DFT results

[r²SCAN] In3Al2P3As2 in R3m: hole effective mass mh* harmonically averaged over directions = 0.229 m_e
[SevenNet-l3i5 (machine-learned potential)] copper silver bismuth fluoride (CuAgBiF8) in Cm, #8: volume per atom = 15.4 Å³/atom
[SCAN] iron gold antimonide (FeAuSb4) in P2/m, #10: electronic density of states near the Fermi level (within about 0.2 eV) = 0.425 states/eV per atom
[HSE06] iron indium germanide (Fe6InGe) in P4/mmm, #123, at the lattice parameters of Fe6AlGe: calculated band gap Eg = 0.00 eV